First-principles data

Q: What does rev-vdW-DF2 give for the band of the rock of CH2 bonded to C and N (mixed with the rock of CH3 bonded to C; the 3rd highest in wavenumber of 3 such; 3 modes per cell) at the reacting site after the step O-H* + Hf(NEt2)4 → O-Hf(NEt2)3* + HNEt2 on α-cristobalite SiO2(101) with 4.9 single silanols per nm² (1.6 nm² cell) (remark: not checked against measurements; the product may have lower forms)?
A: The per-cell infrared absorption intensity for light polarized normal to the surface is 4.7 km/mol.

Task: estimate the r2SCAN molecular dynamics result for the recoil ejection of HfF from the surface of hydroxylated monoclinic HfO2(001), with 7.6 bridging OH per nm², then modified (added HF: 0.9 per nm²) (kick along the outward normal to the group HfF as a whole, which has 6 Hf-O bonds to the surface and whose Hf lies 1.90 Å below the highest atom, 1.06 nm² cell at 0 K, one trajectory after a recoil of 18.02 eV) (remark: may be off, as the trajectory didn't conserve energy well).
Answer: ΔPE at 115.82 fs 8.87 eV, ΔPE at 140.09 fs 9.10 eV, ΔPE at 163.88 fs 9.49 eV, ΔPE at 188.2 fs 9.76 eV, ΔPE at 215.06 fs 10.80 eV and ΔPE at 243.98 fs 10.82 eV

Q: What does HSE06 give for a substitutional S dopant next to a substitutional Bi dopant in germanium-I (at the measured lattice, charge 0, spin 1/2, about Cs symmetry, nucleus: Ge with 4 Ge at 2.44 to 2.45 Å, 2.44 Å from the atom with the most spin, mean of 2 alike) (remark: this charge is never the stable one; sensitive to the k-mesh)?
A: The spin density integrated over the atom's Voronoi cell is 0.064 electrons, the s-projected spin magnetization within the atom's PAW sphere is 0.006 electrons, the integrated p spin density inside the atomic PAW sphere is 0.020 electrons and the d contribution to the site's PAW-sphere spin magnetisation is 0.004 electrons.